DFT results

Q: What does r2SCAN-D4//ωB97X-D3(BJ) give for the reactant complex of the gas-phase oxidative addition RhCp(CO) + SiH2Cl2 → Rh(SiH2Cl)CpCl(CO) (spin-zero state) (remark: not checked against measurements)?
A: The enthalpy relative to the separated reactants at 298 K is -77.3 kJ mol⁻¹.

Q: What does PW6B95-D3(BJ)//ωB97X-D3(BJ) give for the product complex of the gas-phase reaction SiCl3(CH2CH2CH3) + Si(OSiH3)3 → SiCl2(CH2CH2CH3) + SiCl(OSiH3)3 (doublet; second reactant: a molecular model of an E′ centre, which is a threefold Si with an unpaired electron; surface modeled: silica) (remark: not checked against measurements)?
A: The enthalpy relative to the separated reactants at 298 K is -62.9 kJ mol⁻¹.